Task: estimate the MACE-MPA-0 (machine-learned potential) result for Nb2C (Pnnm, orthorhombic).
Answer: volume 14.0 Å³ per atom

Task: estimate the PET-OMAD-S (machine-learned potential) result for In2Ga2BAs5 (I-4m2) (+4.5% uniaxial strain along [110]).
Answer: volume 23.1 Å³ per atom

Q: What does HISS+SOC give for Ra3CaO4 (Cmmm, orthorhombic)?
A: The volume is 20.7 Å³ per atom.

Q: What does PET-MAD-S 1.6 (machine-learned potential) give for IrPTe (Pca2_1, orthorhombic)?
A: The volume is 18.7 Å³ per atom.

Q: What does r²SCAN give for Cu2ScInS3Te (P1, triclinic)?
A: The volume is 22.6 Å³ per atom.

Q: What does HSE give for Sc2InGaN4 (P4mm)?
A: The volume is 11.3 Å³ per atom.

Task: estimate the r²SCAN result for ZnSn (P-6m2).
Answer: volume 22.1 Å³ per atom

Task: estimate the GGA-PBEsol result for V3Mo3Al2C4 (P3m1, trigonal).
Answer: volume 11.5 Å³ per atom